Simulation summary

r2SCAN gives Ti3VN4 [Cmmm] a total magnetic moment per atom of 0.00 μ_B/atom.